At the PET-MAD-S 1.6 (machine-learned potential) level, a neutral vacancy on the tungsten sublattice (VW) in 2H-WTe₂ (supercell size: 24 atoms, chemical potential limit: Te-rich) (remark: doubtful: it includes the strain energy of another functional's geometry) shows a defect formation energy of 2.04 eV. According to r²SCAN+rVV10+SOC, a neutral Ta vacancy in Ta2Pd in Fmmm (27-atom cell, Ta-rich) (remark: doubtful: it includes the strain energy of another functional's geometry) has a defect formation energy of 3.02 eV.